First-principles data

[r2SCAN+D4] AlOSCl5 in P2_1/m, #11: volume = 29 Å³/atom
[r²SCAN] La2NiAs2 in P63/mmc: net magnetic moment = 0.0 μB/atom